Simulation summary

NiSbAsO6 (P-31c) was studied in r2SCAN+U, where its electron effective mass mn* (density of states) equals 0.31 m_0, its effective density of states in the conduction band at 300 K equals 4.4e+18 cm⁻³, its separation between the lowest conduction band and the next one of the same spin equals 1.28 eV, its mh* equals 3.2 m_0, its mh* (DOS) equals 7.0 m_0 and its 300 K effective density of valence-band states NV equals 4.7e+20 cm⁻³. C12H16CaK2N12O16 (C2/m) was studied in r2SCAN+rVV10, where its band gap pressure coefficient equals -15.3 meV/GPa, its theoretical derivative of the band gap with respect to ln V equals 0.38 eV, its theoretical hydrostatic deformation potential of the lowest direct gap (dE/d ln V) equals 0.20 eV and its incompressibility K equals 24.7 GPa. Within r²SCAN, Nb3AuGa (P213) is found to have a R at λ = 450 nm of 57 %, a R at λ = 550 nm of 61 %, a R at λ = 633 nm of 60 % and a R at λ = 650 nm of 60 %. Within r2SCAN+rVV10, C10H24ClGaN2O2 (P-1, No. 2) is found to have an atomic volume of 8 Å³/atom.